Within HISS, the (100) face of Fe2Pt2Pd5 (C2/m) (slab thickness = 8.2 Å) (remark: doubtful: it includes the strain energy of another functional's geometry) is found to have a surface energy of 1.5 J/m^2.
The (110) face of Co4NiAl5 (P4/mmm) (slab thickness = 4.0 Å) was studied in SG4 (remark: doubtful: it includes the strain energy of another functional's geometry), where its surface energy equals 2.5 J/m^2.
Within mBEEF, the (001) face of Hf3Ti2N5 (I4/mmm) (slab thickness = 11.0 Å) (remark: doubtful: it includes the strain energy of another functional's geometry) is found to have a surface energy of 1.1 J/m^2.
Within HISS, the (001) face of BaHfSe3 (Cmcm) (slab thickness = 5.2 Å) (remark: doubtful: it includes the strain energy of another functional's geometry) is found to have a surface energy of 0.3 J/m^2.
Within r2SCAN, the (010) face of Ga3Al2P2Sb3 (Cm) (slab thickness = 4.1 Å) is found to have a surface energy of 0.5 J/m^2.
The (100) face of Ca2CrN3 (P-1) (slab thickness = 4.7 Å) was studied in revTPSS (remark: doubtful: it includes the strain energy of another functional's geometry), where its surface energy equals 1.0 J/m^2.
Within PBEsol, the (10-10) face of Mg2Ni3P (P6_3/mmc) (slab thickness = 12.7 Å) is found to have a surface energy of 1.7 J/m^2.
Within r2SCAN, the (11-20) face of BaSrPt2Ga2 (P-3m1) (slab thickness = 8.7 Å) is found to have a surface energy of 0.8 J/m^2.
Within BEEF-vdW, the (001) face of Rh2Ga5 (C2/c) (slab thickness = 10.7 Å) (remark: doubtful: it includes the strain energy of another functional's geometry) is found to have a surface energy of 1.0 J/m^2.
Within LDA, the (11-20) face of Al2BPAs2 (P3m1) (slab thickness = 9.4 Å) (remark: doubtful: it includes the strain energy of another functional's geometry) is found to have a surface energy of 0.5 J/m^2.
The (100) surface of In6GaSn2 (C2/m) (18.6 Å film) was studied in LDA (remark: doubtful: it includes the strain energy of another functional's geometry), where its surface energy equals 0.6 J/m^2.
The (11-20) face of UAuSn (P6_3/mmc) (slab thickness = 7.5 Å) was studied in r2SCAN, where its surface energy equals 0.9 J/m^2.
The (110) face of Sc8C2N3 (C2/m) (slab thickness = 11.0 Å) was studied in PET-OMAD-S (machine-learned potential), where its surface energy equals 1.3 J/m^2.
The (010) surface of BaIn2Ga (Amm2) (7.6 Å film) was studied in r2SCAN+SOC (remark: doubtful: it includes the strain energy of another functional's geometry), where its surface energy equals 0.5 J/m^2.
The (10-10) face of Mg3Y2Au4 (P-3m1) (slab thickness = 8.2 Å) was studied in MS0 (remark: doubtful: it includes the strain energy of another functional's geometry), where its surface energy equals 1.1 J/m^2.
Within r2SCAN, the (100) face of Pd13Ni2 (P-1) (slab thickness = 9.3 Å) is found to have a surface energy of 1.8 J/m^2.